[PBE] AgCoO2 (P4/mmm) (remark: not the ground state): density of states within about 0.2 eV of the Fermi energy = 0.929 states/eV per atom, average Fermi velocity = 2.498 10⁵ m/s, spin polarization around the Fermi energy = -60.70 %, largest local spin magnetic moment μ_spin = 2.598 μ_B, structural energy difference relative to the R-3m form = 521.1 meV per atom
[PBE] AuO2Pb (P6_3/mmc, no. 194), -1.6% axial strain in the [0001] direction: density of states within about 0.2 eV of the Fermi energy = 0.365 states/eV per atom, energy difference ΔE with respect to the unstrained lattice = 1.687 meV per atom, σ (uniaxial, tension positive) = -1.804 GPa
[r2SCAN] CSiTa (P3_212, no. 153): density of states within about 0.2 eV of the Fermi energy = 0.321 states/eV per atom
[optB88-vdW] CuGaSb2Te5 (P3m1, no. 156): density of states within about 0.2 eV of the Fermi energy = 0.298 states/eV per atom
[rev-vdW-DF2] Ti2ZrS3Se3 (P3m1), +3% uniaxial strain along [1-100] (remark: doubtful): density of states within about 0.2 eV of the Fermi energy = 0.214 states/eV per atom
[PW91] BaCaO6Ru2 (Imm2, no. 44): density of states within about 0.2 eV of the Fermi energy = 0.496 states/eV per atom, spin polarization around the Fermi energy = -16.10 %, largest local spin magnetic moment μ_spin = 1.170 μ_B
[PBE] Co2Cu (P-3m1, no. 164): density of states within about 0.2 eV of the Fermi energy = 0.717 states/eV per atom, average Fermi velocity = 3.869 10⁵ m/s, spin polarization around the Fermi energy = -54.95 %, Hill shear modulus = 81.92 GPa, polycrystalline Young's modulus (Hill) = 212.9 GPa, C11 = 328.6 GPa
[PBEsol] Co3RuSi4 (R3, no. 146), under uniaxial strain of +1% in the [1-100] direction, other dimensions fixed: density of states within about 0.2 eV of the Fermi energy = 0.608 states/eV per atom, spin polarization around the Fermi energy = -38.56 %, largest local spin magnetic moment μ_spin = 0.253 μ_B, energy difference ΔE with respect to the unstrained lattice = 1.238 meV per atom, σ (uniaxial, tension positive) = 3.633 GPa
[vdW-DF2] N2NiPb2 (I4/mmm, no. 139), 8 GPa: density of states within about 0.2 eV of the Fermi energy = 0.662 states/eV per atom
[PBE] K2WCl6 (Fm-3m): density of states within about 0.2 eV of the Fermi energy = 1.239 states/eV per atom, Hill shear modulus = 5.95 GPa, polycrystalline Young's modulus (Hill) = 15.45 GPa, C11 = 18.48 GPa, C12 = 9.92 GPa, C44 = 7.41 GPa
[r2SCAN] HfN3Nb2 (I4/mmm, no. 139), +1.5% (110) biaxial strain: density of states within about 0.2 eV of the Fermi energy = 0.309 states/eV per atom, energy difference ΔE with respect to the unstrained lattice = 10.10 meV per atom, average in-plane stress (tensile positive) = 9.276 GPa
[PBE] O6Pb2RuSn (P4/mmm, no. 123): density of states within about 0.2 eV of the Fermi energy = 0.341 states/eV per atom, spin polarization around the Fermi energy = -7.86 %
[r2SCAN] CdGa2O6Sn (P-6m2, no. 187): density of states within about 0.2 eV of the Fermi energy = 0.096 states/eV per atom
[WC] PtAgCuNi (Pmmm): density of states within about 0.2 eV of the Fermi energy = 0.702 states/eV per atom, average Fermi velocity = 3.888 10⁵ m/s
[rev-vdW-DF2] B3N4Sb (Pmm2, no. 25), cell parameters taken from AlB3N4: density of states within about 0.2 eV of the Fermi energy = 0.354 states/eV per atom
[RPBE] O3Te3W2 (Cmm2, no. 35), 4 GPa (remark: doubtful): density of states within about 0.2 eV of the Fermi energy = 0.088 states/eV per atom
[r2SCAN] SiC (P-6m2): density of states within about 0.2 eV of the Fermi energy = 0.263 states/eV per atom, average Fermi velocity = 11.38 10⁵ m/s
[PBE] Mo2Ta (Fmmm, no. 69), +0.75% (001) biaxial strain: density of states within about 0.2 eV of the Fermi energy = 0.544 states/eV per atom, energy difference ΔE with respect to the unstrained lattice = 2.009 meV per atom, average in-plane stress (tensile positive) = 2.643 GPa
[r2SCAN] N2NbTi (P-6m2, no. 187), +1% axial strain in the [0001] direction: density of states within about 0.2 eV of the Fermi energy = 0.444 states/eV per atom, average Fermi velocity = 3.689 10⁵ m/s
[PBE] ZnZr2NiIn (Cmmm), at 2.5 GPa: density of states within about 0.2 eV of the Fermi energy = 0.587 states/eV per atom
[r2SCAN+rVV10] Pt2S6Ta (C2/m, no. 12): density of states within about 0.2 eV of the Fermi energy = 0.498 states/eV per atom
[optB88-vdW] C4TiZr3 (Pm-3m, no. 221): density of states within about 0.2 eV of the Fermi energy = 0.139 states/eV per atom
[LDA] La2O6ScTi (P4/mmm, no. 123): density of states within about 0.2 eV of the Fermi energy = 0.381 states/eV per atom
[LDA] NiSi4Ti (Amm2, no. 38): density of states within about 0.2 eV of the Fermi energy = 0.557 states/eV per atom